| Compound | Space group | Case | Method | Theoretical bandgap energy [eV] | observed |
|---|---|---|---|---|---|
| ordered Cd0.5Hg0.5S | Pca21, no. 29 | - | HSE06@PBE | 1.21 | - |
| ordered Si0.5Ge0.5 (100) surface | Iba2, no. 45 | 6.8-Å-thick slab passivated with hydrogen | revPBE | 0.57 | Si0.5Ge0.5 (alloy, amorphous): optical gap = 1.43 eV (film, hydrogenated a-Si,Ge:H, about 50 at.% Ge, magnetron sputtered, Tauc plot) |